First-principles data

Q: What does hybrid DFT (HSE06) give for the (11$\bar{2}$0) face of V$_3$Cr$_4$ in R3m, #160 (4.0 Å slab)?
A: The density of states within about 0.2 eV of the Fermi energy is 0.913 states/eV per atom.